Computed values

[r²SCAN] monoclinic Sr2La3Nb3O14 (P21): volume per atom = 15 Å³/atom
[r2SCAN+rVV10] hexagonal WMoSe2S2 (P-6m2), (10-15) surface (remark: may be polar): surface formation energy = 1.1 J m⁻²